Computed values

| crystal | space group | system | functional | remark | result |
|---|---|---|---|---|---|
| ordered In<sub>0.375</sub>Ga<sub>0.625</sub>Sb | P3m1, #156 | Pb<sub>Ga</sub> defect (site 1 of 5), 1/15 substitution | PBEsol | - | calculated E<sub>gap</sub> (HOMO-LUMO) 0.000 eV |
| BaPdGe2 | R-3m | - | HSE12s | - | density of electronic states g(E) within roughly 0.2 eV on either side of the Fermi level 0.312 states/eV per atom; average band velocity magnitude at E<sub>F</sub> 6.320 10⁵ m/s |
| CrW(001) surface | Imma, #74 | film thickness 4.3 Å | BLYP | - | vacuum work function 3.99 eV |
| CoYGe<sub>2</sub>(100) surface | Cmcm, #63 | film thickness 4.1 Å | r2SCAN+rVV10 | - | vacuum work function 3.63 eV |
| Ba3Ti2PbO9 | P-3m1 | N substituting for O (next to 2 Ti), 1 in 18 | SOGGA | doubtful: it includes the strain energy of another functional's geometry | substitution energy E<sub>sub</sub> 5.02 eV |
| WSc | P4/nmm, #129 | - | HSE06 | - | calculated band gap 0.00 eV |
| BiSn<sub>3</sub>Te<sub>4</sub>(10-10) surface | R-3m, #166 | film thickness 6.6 Å | r²SCAN | - | average nearest-neighbor distance 2.970 Å; film thickness t from the outermost nuclear positions 7.592 Å; min. internuclear distance 2.792 Å |
| GaB<sub>2</sub>P<sub>3</sub> | P3m1, #156 | V<sub>P</sub> (q = 0) defect (site 6 of 6), vs. pure elements, 48 atoms/cell | rev-vdW-DF2 | doubtful: it includes the strain energy of another functional's geometry | formation enthalpy 4.74 eV |